Calculated properties

Within HSE06, an As monovacancy near the interface of HfO₂-capped, Ga-terminated GaAs(001) (at 4.7 Å into GaAs off interface 1, the cation-terminated GaAs (001) upper face bordering HfO₂, with bonds to 4 Ga) (remark: one site in one model; shallow levels aren't counted; the defect moves or rebonds away from this site) is found to have a stable charge state q at EF = EV (GaAs) of 1 e and a stable charge state for the Fermi level at the GaAs conduction band minimum of -3 e.
Within HISS, a V_O–H complex near the interface of Al₂O₃ with Ga-terminated GaAs(001) (0.1 Å into the amorphous Al2O3 from interface 1, the upper cation-terminated (001) face of GaAs against Al2O3) (remark: one site in one model; shallow levels aren't counted; includes a wider rearrangement of the stack; its depth differs with its charge) is found to have a stable charge state q at EF = EV (GaAs) of 3 e and a stable charge state for the Fermi level at the GaAs conduction band minimum of -1 e.